Simulation summary

r2SCAN meta-GGA predicts that Ba4Ag3 (R-3m, no. 166) has a V/N of 38.8 A^3/atom.
r2SCAN meta-GGA predicts that HfAuGe2 (P4/nmm, no. 129) has a Hf 5d contribution to N(E_F) in states per eV per Hf atom of 0.62, an Au 5d contribution to N(E_F) in states per eV per Au atom of 0.13, a Ge 4s contribution to N(E_F) in states per eV per Ge atom of 0.027 and a Ge 4p contribution to N(E_F) in states per eV per Ge atom of 0.26.
r2SCAN meta-GGA gives BaYIO6 (P312, no. 149) a m_e* (∥ ab) of 0.63 m0 and an electron effective mass along [001] of 0.66 m0.
r2SCAN+U predicts that RbNa2CrO4 (I-42m, no. 121) has a Rb 4p orbital occupancy per atom of 5.9, a DOS-weighted average of E − E_VBM over occupied Rb 4p states of -11.21 eV, a Cr 3d orbital occupancy per atom of 4.0, a DOS-weighted average of E − E_VBM over occupied Cr 3d states of -4.92 eV, an O 2p orbital occupancy per atom of 5.0 and a DOS-weighted average of E − E_VBM over occupied O 2p states of -3.84 eV.